Computed values

crystal & space group & functional & result \\
\hline
CaSiAs2 & Pna21 & r2SCAN & largest coupling of a longitudinal thickness vibration 1.9 %; largest longitudinal piezoelectric strain coefficient 6.0 pC/N; largest longitudinal piezoelectric stress coefficient 0.46 C/m²; largest transverse coefficient e31,f of a clamped film 0.30 C/m²; largest longitudinal piezoelectric voltage coefficient 46.7 mV m/N; largest harvesting figure e31,f²/ε 0.7 GPa \\
CaCdSiS4 & Ama2, #40 & r²SCAN+rVV10 & largest coupling of a longitudinal thickness vibration 1.9 %; largest longitudinal piezoelectric strain coefficient 6.7 pC/N; largest longitudinal piezoelectric stress coefficient 0.38 C/m²; largest transverse coefficient e31,f of a clamped film 0.43 C/m²; largest longitudinal piezoelectric voltage coefficient 69.3 mV m/N; largest harvesting figure e31,f²/ε 2.0 GPa \\
Zn16Zr15TiN32 & P3m1, #156 & r2SCAN & largest coupling of a longitudinal thickness vibration 5.1 %; largest longitudinal piezoelectric strain coefficient 15.3 pC/N; largest longitudinal piezoelectric stress coefficient 2.85 C/m²; largest transverse coefficient e31,f of a clamped film 3.49 C/m²; largest longitudinal piezoelectric voltage coefficient 33.1 mV m/N; largest harvesting figure e31,f²/ε 25.4 GPa \\
LiAl2O4H & R-3m, #166 & a symmetry test for piezoelectricity & largest coupling of a longitudinal thickness vibration 0.0 %; largest longitudinal piezoelectric strain coefficient 0.0 pC/N; size of the longitudinal piezoelectric coefficient d along c 0.0 pC/N; largest longitudinal piezoelectric stress coefficient 0.00 C/m²; largest transverse coefficient e31,f of a clamped film 0.00 C/m²; largest longitudinal piezoelectric voltage coefficient 0.0 mV m/N \\
LiCaMgAlS4 & Pc, #7 & r2SCAN & largest coupling of a longitudinal thickness vibration 20.7 %; largest longitudinal piezoelectric strain coefficient 46.9 pC/N; largest longitudinal piezoelectric stress coefficient 1.00 C/m²; largest transverse coefficient e31,f of a clamped film 1.30 C/m²; largest longitudinal piezoelectric voltage coefficient 349.8 mV m/N; largest harvesting figure e31,f²/ε 18.3 GPa \\
27R-carborundum & R3m, #160 & r2SCAN & largest coupling of a longitudinal thickness vibration 0.0 %; largest longitudinal piezoelectric strain coefficient 0.2 pC/N; largest longitudinal piezoelectric stress coefficient 0.09 C/m²; largest transverse coefficient e31,f of a clamped film 0.04 C/m²; largest longitudinal piezoelectric voltage coefficient 1.9 mV m/N; largest harvesting figure e31,f²/ε 0.0 GPa \\
scandium sesquioxide (Sc2O3) & Amm2, #38 & r2SCAN & largest coupling of a longitudinal thickness vibration 0.5 %; largest longitudinal piezoelectric stress coefficient 0.31 C/m²; hydrostatic piezoelectric coefficient 2.1 pC/N; least principal strain coefficient in a field along the polar axis 0.3 pC/N \\
Al7BN8 & P3m1 & r2SCAN & largest coupling of a longitudinal thickness vibration 6.6 %; largest longitudinal piezoelectric strain coefficient 4.8 pC/N; largest longitudinal piezoelectric stress coefficient 1.54 C/m²; largest transverse coefficient e31,f of a clamped film 0.95 C/m²; largest longitudinal piezoelectric voltage coefficient 52.5 mV m/N; largest harvesting figure e31,f²/ε 10.3 GPa \\
LiCaMgFeO4 & P21/m, #11 & a symmetry test for piezoelectricity & largest coupling of a longitudinal thickness vibration 0.0 %; largest longitudinal piezoelectric strain coefficient 0.0 pC/N; size of the longitudinal piezoelectric coefficient d along c 0.0 pC/N; largest longitudinal piezoelectric stress coefficient 0.00 C/m²; largest transverse coefficient e31,f of a clamped film 0.00 C/m²; largest longitudinal piezoelectric voltage coefficient 0.0 mV m/N \\
silicon(IV) oxide (SiO2) & C2, #5 & r2SCAN & largest coupling of a longitudinal thickness vibration 0.5 %; largest longitudinal piezoelectric stress coefficient 0.10 C/m²; largest transverse coefficient e31,f of a clamped film 0.15 C/m²; largest harvesting figure e31,f²/ε 0.6 GPa; least principal strain coefficient in a field along the polar axis -2.7 pC/N; largest piezoelectric shear coefficient 6.1 pC/N \\
K2NaSbSeS3 & Pnma, #62 & a symmetry test for piezoelectricity & largest coupling of a longitudinal thickness vibration 0.0 %; largest longitudinal piezoelectric strain coefficient 0.0 pC/N; size of the longitudinal piezoelectric coefficient d along c 0.0 pC/N; largest longitudinal piezoelectric stress coefficient 0.00 C/m²; largest transverse coefficient e31,f of a clamped film 0.00 C/m²; largest longitudinal piezoelectric voltage coefficient 0.0 mV m/N \\
K2MgTe2 & Cmc21, #36 & r²SCAN+rVV10 & largest coupling of a longitudinal thickness vibration 4.0 %; largest longitudinal piezoelectric strain coefficient 16.9 pC/N; largest longitudinal piezoelectric stress coefficient 0.26 C/m²; largest transverse coefficient e31,f of a clamped film 0.24 C/m²; largest longitudinal piezoelectric voltage coefficient 243.9 mV m/N; largest harvesting figure e31,f²/ε 0.9 GPa \\